First-principles data

Calculations on Fe<sub>7</sub>Ga (P4/mmm) with r2SCAN yield a calculated band-gap energy of 0.00 eV. Calculations on PtGeS (Pca2<sub>1</sub>) with HSE06 yield a calculated band-gap energy of 1.42 eV. Calculations on Tl<sub>4</sub>SnTe<sub>3</sub> (I4/mcm) with r2SCAN+rVV10 yield a calculated band-gap energy of 0.21 eV. Calculations on triclinic WO3 (P-1) with HSE06 yield a calculated band-gap energy of 2.99 eV. Experimentally, it has a band gap of 2.6 eV (δ (triclinic), before transition to ε phase near -40 C). Calculations on Ag<sub>2</sub>HgSe<sub>2</sub> (C2/m) with HSE06 yield a calculated band-gap energy of 1.15 eV. Calculations on VS4I (P-1) with HSE06 yield a calculated band-gap energy of 0.00 eV. With HSE06, we obtain for CaScGaO<sub>4</sub> (R3m) a calculated band-gap energy of 4.71 eV. With HSE06, we obtain for K<sub>3</sub>YSi<sub>2</sub>O<sub>7</sub> (P6<sub>3</sub>/mmc) a calculated band-gap energy of 5.18 eV. With HSE06+D3, we obtain for Cd2GeS4 (I-42m) a calculated band-gap energy of 3.21 eV. With HSE06, we obtain for Sr<sub>3</sub>TiO<sub>5</sub> (I4/mcm) a calculated band-gap energy of 4.61 eV. With HSE06, we obtain for CaHfN2 (R-3m) a calculated band-gap energy of 1.44 eV. Calculations on YAl3N4 (Cm) with HSE06 yield a calculated band-gap energy of 3.72 eV. With HSE06, we obtain for Ba<sub>2</sub>Cd(BO<sub>3</sub>)<sub>2</sub> (C2/m) a calculated band-gap energy of 5.04 eV. Calculations on ε-CoSi with PBEsol yield a calculated band-gap energy of 0.00 eV. Calculations on KNa<sub>3</sub>Ga<sub>4</sub>Te<sub>6</sub> (C2/m) with HSE06 yield a calculated band-gap energy of 1.80 eV. With r2SCANh, we obtain for Ba<sub>7</sub>BeSn<sub>12</sub>O<sub>32</sub> (Cm) a calculated band-gap energy of 3.39 eV.